At the DD-r²SCANH with spin-orbit coupling level, Na5InO4 (Pmmn) shows a calculated band gap of 5.0 eV.

According to r2SCAN, orthorhombic Ta₃SiC (Cmcm) has a calculated band gap of 0.0 eV.

At the HSE06 level, trigonal Mg₂CdSe₃ (P-3m1) shows a calculated band gap of 1.8 eV.

At the HSE06 level, rhombohedral thulium(III) carbodiimide (remark: 4f levels left out) shows a calculated band gap of 5.4 eV.

According to r2SCAN, TlHf9TaO21 (P-1) has a calculated band gap of 2.4 eV.

According to HSE06, tetragonal Na₂ZnSiSe₄ (I-42m) has a calculated band gap of 3.0 eV.

At the DD-r²SCANH with spin-orbit coupling level, Sr4Ti4Ge5O22 (P21/c) shows a calculated band gap of 5.0 eV.

According to HSE06, orthorhombic CsCuUTeS₂ (Cmcm) has a calculated band gap of 1.4 eV.

At the HSE06 level, antifluorite Li2S (Fm-3m) shows a calculated band gap of 4.3 eV.

At the r2SCAN level, tetragonal Co₂PdPt (P4/mmm) shows a calculated band gap of 0.0 eV.

At the HSE06 level, orthorhombic Zn₃GaOF₇ (Imm2) shows a calculated band gap of 4.5 eV.

At the HSE06 level, triclinic EuIn₁₆HfAs₆Se₃₆ (P1) shows a calculated band gap of 0.8 eV.